DFT results

Compound  System  Functional  Remark  Result
amorphous mixed oxide of indium, gallium and zinc in the atomic proportions 1:1:4  Ga atom (bonded to 4 O; 3.44 Å from the defect) at interstitial H (charge -1; as a hydroxyl; nearest metals Zn at 2.4 Å, Zn at 2.4 Å, Ga at 3.1 Å, In at 3.4 Å and Ga at 3.4 Å)  LAK on r²SCAN geometries  such values missed their lab check; a learned potential made the glass; metals trap two of the electrons, and in HSE06 such forms are almost never as stable as charge +1  gallium-71 quadrupolar coupling C_Q 25.7 MHz
a-SiO₂ (4.1 OH/nm²)  reaction O-H* + RuCp2 → O-Ru(C5H5)* + CpH (RuCp2 = bis(cyclopentadienyl)ruthenium), 1.45 nm² of surface per supercell  rev-vdW-DF2//r²SCAN+rVV10  r2SCAN+rVV10 missed its lab check on barriers; one patch of a glass that a learned potential made; the reference surface relaxed to a lower form; the slab has a lower form  energy of the transition state with respect to the separated reactants 0.64 eV
gas-phase ion-pair formation e⁻ + WF5(OtBu) → WF5⁻ + OtBu⁺ (rearranged) + e⁻  -  ωB97M-V//ωB97X-D3(BJ)  not checked against measurements  0 K thermochemical limit for the reaction 7.44 eV
Ti₅Si₃(0001) slab with one W atom substituted at the Ti site 1.1 Å below its Si/Ti-terminated surface  -  rev-vdW-DF2  this method missed its lab check on pure metals  ΔE_sub (W from W(s), Ti to Ti(s)) 0.62 eV
CCCC* on Ru(10-11)  -  r²SCAN+rVV10//rev-vdW-DF2  the same calculation in rev-vdW-DF2 missed its lab check  ΔE_f [CH₄(g)/H₂(g) reference] 5.84 eV
otherwise H-terminated Si(001)-(2×1) with rebonded SB steps  reaction BH3(g) → BH2* + H* (dissociative adsorption) at two neighbouring rebonded atoms at a step's foot (bare Ge and bare Ge), slab model with a 4.73 nm² lateral cell  r²SCAN+rVV10  the saddle covers only a later part of the step  ΔZPE‡ from the initial state of the path -0.02 eV; difference in zero-point energy between the transition state and the separated reactants 0.01 eV
PtF₄⁻ formation by gas-phase elimination of atomic F from PtF₅⁻  -  ωB97M-V//ωB97X-D3(BJ)  not checked against measurements  dissociation energy (T = 0 K) 1.83 eV
gaseous MoO2(OEt)⁻  singlet, anion of: ethoxodioxomolybdenum  ωB97M-V//ωB97X-D3(BJ)  -  ΔE_elec(triplet − singlet) 0.28 eV
one Cr atom on free-standing pristine monolayer 1T-HfS2  where it lands, in a periodic sheet of 48 atoms  r²SCAN+rVV10  -  E_HOMO − E_vac (atom side) -4.89 eV; lowest unoccupied level relative to vacuum on the atom side -4.79 eV
SF6 adsorbed on fluorinated β-Ga2O3(010), with 2.9 terminal F and 8.7 bridging F per nm²  coverage 0.73 per nm², intact  RPBE-D3//r²SCAN+rVV10  not checked against measurements; the surface is metastable, as it has a lower form  electronic adsorption energy ΔE_ads, exothermic negative -0.18 eV
the gas-phase dissociation RuOF4⁺ → RuF4 + O⁺  -  ωB97M-V//ωB97X-D3(BJ)  not checked against measurements  dissociation energy (T = 0 K) 4.78 eV
EI fragmentation Zr(SH)₄ + e⁻ → [SH]⁺ + Zr(SH)₃ + 2e⁻ (gas phase)  -  B2GP-PLYP-D3(BJ)//ωB97X-D3(BJ)  not checked against measurements  0 K thermochemical limit for the reaction 14.21 eV
gas-phase dissociative ionization e⁻ + GaH(OEt) → Ga(OEt)⁺ + H + 2 e⁻  -  PBE0-D3(BJ)//ωB97X-D3(BJ)  not checked against measurements  0 K thermochemical limit for the reaction 9.75 eV
hydroxylated monoclinic HfO2(-111), with 2.3 terminal OH and 2.3 bridging OH per nm²  Cl atom (bonded to B; accepting an H bond from O) of intact adsorbed BCl3, coverage 0.76 per nm²  r²SCAN ΔSCF on r²SCAN+rVV10 geometries  not checked against measurements; a bond of the surface opens  chemical shift ΔE_b of the chlorine 2p3/2 binding energy relative to chlorine bonded to boron in BCl₃ vapour -2.55 eV; Cl 2p3/2 initial-state shift vs. B-bound Cl in BCl₃(g) -1.27 eV; Cl 2p3/2 core-level shift minus its initial-state part, relative to Cl bonded to B in gas-phase BCl₃ -1.28 eV
(111) face of silicon with every top atom singly terminated by hydrogen and a subsequent HCl loading of 5.2 nm⁻²  recoil ejection of Cl from the surface, topmost Cl, bonded to 1 surface Si atom, initial velocity along the outward normal, 1.15 nm² supercell, T = 0 K  PBEsol on r²SCAN geometries  the same calculation in r2SCAN missed its lab check on differences between elements' cohesive energies  ΔE for removal of neutral Cl to infinity (all atoms frozen) 4.73 eV
amorphous mixed oxide of indium, gallium and zinc in the atomic proportions 4:2:3  O atom (bonded to 2 In, 1 Ga and 1 Zn; 2.62 Å from the defect) at an O vacancy holding one H (charge -1; as H on metal; the missing O was bonded to 3 In and 1 Zn; nearest metals In at 2.2 Å, In at 2.2 Å, Zn at 2.3 Å, In at 2.3 Å and Ga at 3.2 Å)  LAK on r²SCAN geometries  such values missed their lab check; a learned potential made the glass; it may ionize in a larger cell; metals trap two of the electrons, and in HSE06 such forms are almost never as stable as charge +1  ¹⁷O quadrupole coupling constant (C_Q) 1.56 MHz